Computed values

Crystal & Case & Theory & Remark & Arrhenius activation energy at 250 °C, relative to the adsorbed state [eV] & log10 k$_{fwd}$ (k$_{fwd}$ in s⁻¹, adsorbed reactant) at 250 °C & log10 of the backward rate constant (s⁻¹) at 250 °C & log10 of the one-way (forward) rate per site in s⁻¹ at 250 °C, with no reverse reaction \\
\hline
dried amorphous SiO2, with strained, exposed Si and 1.4 free OH per nm² & reaction SiHCl3 → SiCl3* + H*, 1.45 nm² cell, gas at 10 Pa & transition-state theory on ωB97M-V//r²SCAN+rVV10 & r2SCAN+rVV10 missed its lab check on sticking probabilities; one patch of a glass that a learned potential made; the slab has a lower form & 0.77 & 4.2 & -4.4 & -2.5 \\